DFT results

formula; case; method; shortest bond from adsorbate C to surface Ru [Å]; shortest bond from adsorbate O to surface Ru [Å]; longest C-H bond length within the adsorbate [Å]; C-O bond length within the adsorbate [Å]; O-H bond length within the adsorbate [Å]
CH2OH on Ru(0001) at an initial Cp coverage of 1.3 nm⁻²; 1.59 nm² surface supercell; rev-vdW-DF2; 2.14; 2.27; 1.15; 1.48; 0.98